First-principles data

DFT (PBEsol) gives Hf2Ta2C3 [No. 12] a volume of 13.0 Å³ per atom.